{"compound": "defect chalcopyrite HgAl2Se4", "space_group": "I-4", "method": "r2SCAN", "Fröhlich coupling α of the electrons": 0.81, "binding of the electrons' large polaron [meV]": 17.4, "mean energy of the longitudinal polar phonons [meV]": 21, "electronic permittivity behind the polarons": 6.37, "static permittivity behind the polarons": 11.0}
{"compound": "orthorhombic SSe2Y2", "space_group": "Immm", "method": "r²SCAN+rVV10", "Fröhlich coupling α of the electrons": 1.31, "binding of the electrons' large polaron [meV]": 45.2, "Fröhlich coupling α of the holes": 1.34, "binding of the holes' large polaron [meV]": 46.4, "mean energy of the longitudinal polar phonons [meV]": 34, "static permittivity behind the polarons": 14.8}
{"compound": "tetragonal AgRbTe", "space_group": "P4/nmm", "method": "r²SCAN+rVV10", "Fröhlich coupling α of the electrons": 0.96, "binding of the electrons' large polaron [meV]": 13.9, "static permittivity behind the polarons": 10.5, "mean energy of the longitudinal polar phonons [meV]": 14}
{"compound": "Tl2GeF6", "space_group": "Fm-3m", "method": "r2SCAN", "Fröhlich coupling α of the electrons": 6.20, "Fröhlich coupling α of the holes": 11.85, "mean energy of the longitudinal polar phonons [meV]": 23, "electronic permittivity behind the polarons": 2.61, "static permittivity behind the polarons": 13.8}
{"compound": "KBaP", "space_group": "P63/mmc", "method": "r²SCAN+rVV10", "Fröhlich coupling α of the electrons": 1.32, "binding of the electrons' large polaron [meV]": 35.6, "Fröhlich coupling α of the holes": 1.23, "binding of the holes' large polaron [meV]": 33.3, "mean energy of the longitudinal polar phonons [meV]": 26, "static permittivity behind the polarons": 20.8}
{"compound": "monoclinic ordered BiI2.5Cl0.5", "space_group": "Cm", "method": "r²SCAN+rVV10", "Fröhlich coupling α of the electrons": 2.10, "binding of the electrons' large polaron [meV]": 32.6, "mean energy of the longitudinal polar phonons [meV]": 15, "static permittivity behind the polarons": 44.1}
{"compound": "CsScO2", "space_group": "R-3m", "method": "r2SCAN", "Fröhlich coupling α of the electrons": 2.17, "binding of the electrons' large polaron [meV]": 134.6, "Fröhlich coupling α of the holes": 3.65, "binding of the holes' large polaron [meV]": 237.4, "mean energy of the longitudinal polar phonons [meV]": 61, "electronic permittivity behind the polarons": 4.18}
{"compound": "rhombohedral O3PtZn", "space_group": "R-3", "method": "r2SCAN", "Fröhlich coupling α of the electrons": 1.41, "binding of the electrons' large polaron [meV]": 68.2, "Fröhlich coupling α of the holes": 1.71, "binding of the holes' large polaron [meV]": 81.1, "mean energy of the longitudinal polar phonons [meV]": 47, "electronic permittivity behind the polarons": 6.67}
{"compound": "HgB2Se4", "space_group": "I-4", "method": "r2SCAN", "Fröhlich coupling α of the electrons": 0.55, "binding of the electrons' large polaron [meV]": 9.1, "Fröhlich coupling α of the holes": 1.10, "binding of the holes' large polaron [meV]": 18.3, "electronic permittivity behind the polarons": 8.52, "static permittivity behind the polarons": 13.1}
{"compound": "monoclinic Br4PoZn3", "space_group": "Cm", "method": "r²SCAN+rVV10", "Fröhlich coupling α of the electrons": 1.26, "binding of the electrons' large polaron [meV]": 24.5, "Fröhlich coupling α of the holes": 2.18, "binding of the holes' large polaron [meV]": 44.9, "mean energy of the longitudinal polar phonons [meV]": 19, "static permittivity behind the polarons": 7.9}
{"compound": "2H-PbI2", "space_group": "P-3m1", "method": "r²SCAN+rVV10", "Fröhlich coupling α of the electrons": 2.13, "binding of the electrons' large polaron [meV]": 28.1, "Fröhlich coupling α of the holes": 3.37, "binding of the holes' large polaron [meV]": 46.2, "static permittivity behind the polarons": 16.6, "mean energy of the longitudinal polar phonons [meV]": 13}
{"compound": "orthorhombic F3Sb", "space_group": "Ama2", "method": "r2SCAN", "Fröhlich coupling α of the electrons": 5.19, "binding of the electrons' large polaron [meV]": 258.1, "Fröhlich coupling α of the holes": 6.97, "mean energy of the longitudinal polar phonons [meV]": 46, "electronic permittivity behind the polarons": 2.75, "static permittivity behind the polarons": 8.5}